Within r²SCAN+rVV10, the monoclinic CdZnTe2 (30-1) surface [Cm] (outermost layer ZnTe (out of CdZnTe2), subsurface CdZnTe2, from the bulk band edges) is found to have an ionization potential of 5.45 eV.
The (102) surface of Bi2OSe2 [P4/nmm] (ending in Bi over Bi and O, from the bulk band edges) was studied in DFT-HSE06, where its ionization potential equals 4.43 eV.
Within DFT-r2SCAN, the tetragonal AgBiF4 (101) surface [P4/mmm] (outermost layer F, subsurface F and AgBi, from the bulk band edges) is found to have an ionization potential of 6.53 eV.
Within DFT-HSE06, the tetragonal Mg2NF (100) surface [I41/amd] (outermost layer Mg2NF, subsurface Mg2NF, from the bulk band edges) is found to have an ionization potential of 4.76 eV.
The (001) surface of Sr2RhSbO6 [P21/c] (ending in 2 O over RhSb, from the bulk band edges) was studied in DFT-r2SCAN, where its ionization potential equals 5.35 eV.
Within DFT-HSE06, the (10-1) surface of BaLaBS4 [P21/m] (ending in B over S, from the bulk band edges) is found to have an ionization potential of 5.48 eV.
the monoclinic Ca2FeSbO6 (10-1) surface [P21/c] (outermost layer 2 O, subsurface O, from the bulk band edges) was studied in DFT-HSE06, where its ionization potential equals 6.88 eV.
the triclinic Zr3(AsO4)4(O2)2 (1-11) surface [P-1] (outermost layer O (out of 3 O), subsurface 2 O (out of 3 O) and O, from the bulk band edges) was studied in DFT-HSE06, where its ionization potential equals 8.25 eV.
the tetragonal GeO2 (110) surface (outermost layer O, subsurface Ge2O2, from the bulk band edges) was studied in DFT-HSE06, where its ionization potential equals 9.39 eV.
The (11-20) surface of K6CoSe4 [P63mc] (ending in K over KSe, from the bulk band edges) was studied in DFT-HSE06, where its ionization potential equals 3.29 eV.
The (10-11) surface of SrCa2O3 [P-3m1] (ending in half a plane of Sr over O, from the bulk band edges) was studied in DFT-r2SCAN, where its ionization potential equals 3.56 eV.
Within r²SCAN+rVV10, the (111) surface of La3SbSe6 [Cmc21] (ending in La over Se, from the bulk band edges) is found to have an ionization potential of 5.04 eV.
the orthorhombic BaGa2O4 (010) surface [Cmc21] (outermost layer Ba, subsurface BaO2, from the bulk band edges) was studied in DFT-r2SCAN, where its ionization potential equals 4.79 eV.
Within DFT-HSE06, the triclinic ZnGa2SeS3 (201) surface [P1] (outermost layer ZnGa2SeS3, subsurface ZnGa2SeS3, from the bulk band edges) is found to have an ionization potential of 6.98 eV.
Within DFT-r2SCAN, the (210) surface of AgNbO3 [Pm-3m] (ending in half a plane of AgO over NbO2, from the bulk band edges) is found to have an ionization potential of 6.28 eV.
Within DFT-HSE06, the monoclinic NaNd2OsO6 (11-3) surface [P21/c] (outermost layer O, subsurface 2 O, from the bulk band edges) (remark: 4f levels left out) is found to have an ionization potential of 5.77 eV.
Within DFT-HSE06, the trigonal SrZnNiF6 (10-11) surface [P-31c] (outermost layer F (out of SrF2), subsurface Zn, F, F, F and Ni, from the bulk band edges) is found to have an ionization potential of 8.40 eV.
Within DFT-HSE06, the orthorhombic HgCd2Te2Se (110) surface [Cmc21] (outermost layer HgCdTeSe, subsurface Cd, from the bulk band edges) is found to have an ionization potential of 5.69 eV.
Within DFT-HSE06, the (10-1) surface of Sr4Te3Se [P2/c] (ending in Sr4Te3Se over Sr4Te3Se, from the bulk band edges) is found to have an ionization potential of 4.84 eV.
Within DFT-r2SCAN, the orthorhombic RuSi2 (001) surface [Cmce] (outermost layer Ru, subsurface 2 Si, from the bulk band edges) is found to have an ionization potential of 4.62 eV.
Within DFT-HSE06, the monoclinic La5Si2BO13 (010) surface [Pm] (outermost layer a half-occupied layer of La, subsurface 2 O, from the bulk band edges) is found to have an ionization potential of 5.14 eV.
Within DFT-HSE06, the (100) surface of PdTe2O5 [C2/c] (ending in Te over 2 O, from the bulk band edges) is found to have an ionization potential of 5.78 eV.
Within DFT-r2SCAN, the monoclinic CuAs2 (10-1) surface [P21/c] (outermost layer Cu, subsurface As, from the bulk band edges) is found to have an ionization potential of 4.86 eV.
The (001) surface of Sr2CaMoO6 [P21/c] (ending in 2 O over CaMo, from the bulk band edges) was studied in DFT-HSE06, where its ionization potential equals 6.77 eV.